{"compound": "Zn2CdS3", "space_group": "Imm2", "method": "PET-MAD-S 1.6+D3(BJ) (machine-learned potential)", "average volume per atom [Å³ per atom]": 21}